Calculated properties

| formula | symmetry | functional | energy of mixing from La4Zr3O12 and La4Hf3O12 in the R-3 structure [meV/atom] | hole mass (harmonic mean over directions) [m_e] |
|---|---|---|---|---|
| La4HfZr2O12 (lanthanum hafnium zirconium oxide) | R-3 | DFT-PBEsol | -1.631 | 1.091 |